DFT results

According to transition-state theory on RPBE with PBEsol's prefactor, a single Rh adatom at a B step (with a triangular microfacet) of Rh(111) (remark: the same calculation in r2SCAN+rVV10 missed its lab check on barriers) has a rate per path of hopping on the terrace (25 °C) of 2.5e+09 s⁻¹, a rate per path of hopping on the terrace (100 °C) of 9.7e+09 s⁻¹ and a rate per path of hopping on the terrace (250 °C) of 4.6e+10 s⁻¹.